Compound, Space group, Theory, Result
tetragonal Na2LiTaS4, I-42m, r²SCAN, net moment 0.0 μB/atom
rhombohedral La2IrI, R-3m, "phonons alone in PBEsol, at 300 K", mean free path of electrons at 300 K 11.6 nm
tetragonal TlF, P4/nmm, HSE, computed band gap 3.6 eV
orthorhombic SnSO4, Pnma, HSE, computed band gap 5.6 eV
In3TeI, Cmcm, r2SCAN+rVV10, net moment 0.0 μB/atom
triclinic VH2BO5, P1, r²SCAN, energy of formation -2.0 eV/atom
orthorhombic Cs2LiPO4, Cmc2_1, G0W0 with spin-orbit coupling, computed band gap 8.0 eV
orthorhombic Rb2AgPdCl5, Cmmm, r²SCAN, mean electron mass 1.78 m_e
BaSr2Ca, P4/mmm, linear response in PBEsol, electron-phonon coupling λ 0.19
Ba4OI3Cl3, P63mc, "r2SCAN, of the electrons alone, at long wavelengths", birefringence 0.001; refractive index 1.869
trigonal In2N, P3m1, "r2SCAN+rVV10, from the optical spectrum", plasma energy of the free electrons 4.22 eV
As2O3Te2Cl8, P-3, r2SCAN+rVV10, volume 28 Å³/atom